HSE06-D3(BJ)//r2SCAN+rVV10 gives the ligand transfer F* + SiI4 → I* + SiFI3, which hands I to a top Li atom (originally bonded to 5 F) on LiF (100) surface (1.18 nm² cell) (remark: r2SCAN+rVV10 missed its lab check on barriers) an intrinsic activation energy (relative to the adsorbed reactant) of 0.95 eV, a transition-state energy relative to the separated reactants of -0.03 eV and a reverse barrier from the adsorbed products of 0.22 eV.
RPBE//r2SCAN+rVV10 gives the reaction O-H* + O-Sn(NMe2)3* → (O)2Sn(NMe2)2* + HNMe2 (later ligand exchange; following O-H* + Sn(NMe2)4 → O-Sn(NMe2)3* + HNMe2; the grafted Sn is bonded to one O of the surface) on (101)-oriented alpha-cristobalite SiO2 with a silanol number of 4.9 OH/nm2 (all single silanols) (1.63 nm² cell) (remark: r2SCAN+rVV10 missed its lab check on barriers; a higher saddle may lie on the way; the saddle covers only a later part of the step) an energy barrier of 0.42 eV and an overall ΔE‡ including the desorption step (greatest rise from any state to any that follows it) of 0.42 eV.
HSE06-D3(BJ)//r2SCAN+rVV10 predicts that the reaction Si-H* + Al2Me6 → Si-Al2Me5* + CH4 (ligand exchange on a hydrogen-ended surface) on H/Si(100)-(2×1) with one H at each end of every dimer (1.18 nm² cell) (remark: not checked against measurements) has an Ea (from the adsorbed state) of 1.58 eV, a transition-state energy relative to the separated reactants of 0.93 eV, a reverse barrier from the adsorbed products of 2.21 eV and an overall ΔE‡ including the desorption step (greatest rise from any state to any that follows it) of 1.58 eV.
r2SCAN+rVV10 predicts that the etch step (*Ge)2(*GeH)Ge• + CH3Cl(g) → (*Ge)2(*GeH)GeCl + CH3(g) (the dangling bond taking Cl from CH3Cl) on (2×1)-reconstructed Ge(100) surface with each dimer atom capped by a single H (1.28 nm² cell) (remark: this method missed its lab check on barriers; semilocal DFT tends to lower or remove radicals' barriers) has an energy barrier from the adsorbed reactants to the transition state of 0.46 eV, a transition-state energy relative to the separated reactants of 0.21 eV, a reverse barrier from the adsorbed products of 0.40 eV and an effective activation energy Ea,eff (largest rise from any state to any subsequent state, desorption included) of 0.46 eV.
HSE06-D3(BJ)//r2SCAN+rVV10 gives the etch step *TiBr3 + HBr(g) → *TiBr3-Br + H (on 1 O), where Br is shared with Ti (HBr splitting its H-Br bond; once the site has reacted with 3 HBr) on bare anatase TiO2(001) (1.28 nm² cell) (remark: not checked against measurements; a higher saddle may lie on the way; the saddle covers only a later part of the step; the surface is metastable, as it has a lower form) an Ea (relative to an intermediate) of 1.24 eV and a transition-state energy relative to the separated reactants of -0.05 eV.
ωB97M-V//r2SCAN+rVV10 gives the ligand transfer F* + TiCl4 → Cl* + TiFCl3, which hands Cl to the added Al atom (originally bonded to 5 F; already with 1 Cl in place of as many F) on AlF3/α-AlF3(01-12) with one AlF3 unit added (1.92 nm² cell) (remark: r2SCAN+rVV10 missed its lab check on barriers; a higher saddle may lie on the way; a lower path may exist; the barrier may be largely the molecule's release from another site) an intrinsic activation energy (relative to the adsorbed reactant) of 1.75 eV, a transition-state energy relative to the separated reactants of 0.15 eV, a reverse barrier from the adsorbed products of 1.67 eV and an Ea,overall (largest rise from any state to a later one, incl. desorption) of 1.88 eV.
r2SCAN+rVV10 predicts that the etch step (*Sb)2GaF → the surface without it + GaF(g) (GaF leaving; once the site has reacted with 1 HF) on bare GaSb(110) (1.58 nm² cell) (remark: not checked against measurements; a lower path may exist; it's only for a move to another site; the saddle may be that of another motion) has an activation energy Ea of 1.67 eV, a reverse barrier from the adsorbed products of 1.05 eV and an Ea,overall (largest rise from any state to a later one, incl. desorption) of 1.70 eV.
RPBE//r2SCAN+rVV10 predicts that the ligand transfer F* + CCl4 → Cl* + CFCl3, which hands Cl to the added Zr atom (originally bonded to 6 F) on β-ZrF4(100) + 1 ZrF4 unit (1.54 nm² cell) (remark: r2SCAN+rVV10 missed its lab check on barriers; the saddle may be that of another motion) has an intrinsic activation energy (relative to the adsorbed reactant) of 0.58 eV, a transition-state energy relative to the separated reactants of 0.92 eV, a reverse barrier from the adsorbed products of 0.22 eV and an Ea,overall (largest rise from any state to a later one, incl. desorption) of 0.92 eV.
rev-vdW-DF2//r2SCAN+rVV10 predicts that the ligand transfer F* + SiBr4 → Br* + SiFBr3, which hands Br to a top Al atom (originally bonded to 3 O and 3 F) on fluorinated α-Al2O3 (0001) surface with an F coverage of 15.3 nm⁻² (1.37 nm² cell) (remark: r2SCAN+rVV10 missed its lab check on barriers; a higher saddle may lie on the way; a surface atom is also pulled from its site) has an intrinsic activation energy (relative to the adsorbed reactant) of 2.88 eV, a transition-state energy relative to the separated reactants of 2.57 eV, a reverse barrier from the adsorbed products of 0.85 eV and an Ea,overall (largest rise from any state to a later one, incl. desorption) of 2.88 eV.
r2SCAN+rVV10 gives the etch step *YF + HCl(g) → *YF-Cl + H (on 1 O), where Cl is shared with Y and Y (HCl splitting its H-Cl bond) on fluorinated (111) surface of bixbyite Y2O3 bearing 3.1 bridging fluorine atoms per square nanometer (at a site with one Y that starts bonded to O at 2.21, O at 2.27, O at 2.30, O at 2.32, O at 2.34 and F at 2.40 Å, 1.94 nm² cell) (remark: not checked against measurements; no saddle was found) an activation energy relative to the start of the reaction path of 0.00 eV.
r2SCAN+rVV10 predicts that the reaction N-ZrCl3* + NH3 + NH3 → N-ZrCl2(NH2)* + NH3·HCl (co-reactant's ligand exchange; following N-H* + ZrCl4 → N-ZrCl3* + HCl; the grafted Zr is bonded to one N and three NH2 of the surface) on β-Si3N4(0001) substrate with reactive-site densities of 6.0 NH2/nm² and 6.0 NH/nm² (1.50 nm² cell) (remark: this method missed its lab check on barriers) has an activation barrier from the adsorbed state of 0.60 eV, a transition-state energy relative to the separated reactants of -0.31 eV and a reverse barrier relative to an intermediate state of 0.39 eV.
HSE06-D3(BJ)//r2SCAN+rVV10 gives the reaction WF6 → WF5* + F* (dissociative adsorption) on bare monoclinic HfO2(-111) (1.31 nm² cell) (remark: r2SCAN+rVV10 missed its lab check on barriers) an activation barrier from the adsorbed state of 0.29 eV, a transition-state energy relative to the separated reactants of -2.38 eV and a reverse activation energy of 0.37 eV.
r2SCAN+rVV10 predicts that the reaction C2H5* → H* + C2H4(g) (β-hydride elimination; the group's β H atom goes to a surface P atom that is bonded to its site) at two bonded surface atoms (In-C2H5 and bare P) on otherwise bare InP(111)A-(2 × 2) surface (1.80 nm² cell) (remark: not checked against measurements) has a reaction barrier of 1.18 eV and a reverse barrier from the adsorbed products of 0.49 eV.
rev-vdW-DF2//r2SCAN+rVV10 predicts that the reaction In (second layer) + Si (top layer) → In (top layer) + Si (second layer) (direct exchange between the top two layers; the two bonded atoms swap places directly, with no adatom or vacancy to help) on clean Si(001)-2×1, strained by +3.0% in its plane (2.51 nm² cell) (remark: not checked against measurements; a bare dimer is flat rather than buckled in some state; its electronic state is in doubt; on this stretched face a flat dimer may be lower) has a reaction barrier of 0.86 eV and a reverse activation energy of 1.55 eV.
r2SCAN+rVV10 gives the etch step Cl2(g) → 2 Cl (each on 4 Ni) (Cl2 breaking its Cl-Cl bond) on bare Ni(100) (0.96 nm² cell) (remark: not checked against measurements; no saddle was found) an activation energy from the initial state of 0.00 eV.
HSE06-D3(BJ)//r2SCAN+rVV10 with a ωB97M-V cluster correction gives the reaction SbH3(g) → SbH2* + H* (dissociative adsorption; SbH2 goes to the Sn atom and H to the Ge atom) at the two atoms of one dimer (bare Ge and bare Sn) on H/Ge(001)-(2×1), H-covered everywhere but the reaction site (2.56 nm² cell) (remark: r2SCAN+rVV10 missed its lab check on barriers; one fragment hasn't reached its own site) an activation barrier from the adsorbed state of 0.66 eV and a transition-state energy relative to the separated reactants of -0.25 eV.